First-principles data

At the HSE06 level, monoclinic K2WO4 (potassium wolframate) in C2/m, No. 12 shows a calculated lowest direct bandgap of 6.50 eV and a calculated energy gap including spin-orbit interaction of 6.28 eV.
According to HSE06, orthorhombic Ba2CaCl6 in Immm, No. 71 has a calculated lowest direct bandgap of 6.54 eV.
At the HSE06 level, tetragonal HgZnSe2 in P-4m2, No. 115 shows a calculated lowest direct bandgap of 0.91 eV.
According to HSE06, rhombohedral MgInCl3 in R-3c, No. 167 has a calculated lowest direct bandgap of 4.30 eV.